{"compound": "am-SiO₂ with 4.1 F per nm² of surface", "system": "ligand transfer F* + Ga(NMe2)3 → NMe2* + GaF(NMe2)2, which hands NMe2 to a top Si atom (originally bonded to 3 O and 1 F), 1.45 nm^2 surface supercell", "method": "RPBE//r2SCAN+rVV10", "remark": "r2SCAN+rVV10 missed its lab check on barriers; a lower path may exist; one patch of a glass that a learned potential made; other bonds change too; the saddle may be that of another motion; the surface is metastable, as it has a lower form", "overall barrier height with desorption, max(Ej − Ei) for state j after state i [eV]": 1.27}